Calculated properties

At the r2SCAN meta-GGA level, IrNiCu in I4mm, tetragonal (at 2.5 GPa) shows an a-axis length of 2.618 Å, a c-axis length of 10.57 Å, a mass per unit volume of 14.42 g/cm³, an average nearest-neighbour interatomic distance of 2.511 Å, a min. Cu–1NN distance of 2.504 Å and a longest Cu–neighbour distance in the first coordination sphere of 2.639 Å.

At the r2SCAN meta-GGA level, Ga2AlBSb4 in P-42m, tetragonal (remark: doubtful: the gap is so narrow that the bands may be inverted) shows an average electron effective mass of 0.18 m₀.